1. CH2C(O)CCO on Ir(211): rev-vdW-DF2 nearest surface Ir distance from adsorbate C 2.06 Å, nearest surface Ir distance from adsorbate O 2.05 Å, longest C-H bond length in the adsorbate 1.10 Å, longest C-C bond length in the adsorbate 1.49 Å, longest C-O bond length in the adsorbate 1.32 Å